Calculated properties

According to r2SCAN meta-GGA, orthorhombic Ag$_{6}$MgY$_{5}$ (space group Immm, #71) has a V/N of 23.0 Å³ per atom.

At the r²SCAN+U+rVV10 level, monoclinic MnBaKBr$_{5}$ (space group C2/c, #15) shows a number of electrons in occupied 4p states per Br atom of 5.7 and a centre of gravity of the occupied Br 4p states with respect to the top of the valence band of -1.18 eV.

At the HSE06 hybrid DFT level, Rb3Th2NpN6 (space group C2/m) shows a computed minimum vertical gap between the valence and conduction bands of 2.12 eV, a computed band gap with SOC of 1.82 eV and a computed minimum direct band gap with spin-orbit coupling of 1.82 eV.

At the r2SCAN meta-GGA level, triclinic K$_{3}$TcO$_{2}$C$_{4}$N$_{4}$ (space group P$\bar{1}$, #2) shows an electron density-of-states effective mass of 16 m0, a CB effective density of states at room temperature of 1.6e+21 per cm³, an energy difference between the first and second conduction bands of 0.00 eV, a hole mass of 27 m0, a DOS effective mass m*$_{DOS}$ (holes) of 19 m0 and a N$_{V}$ (300 K) of 2.1e+21 per cm³.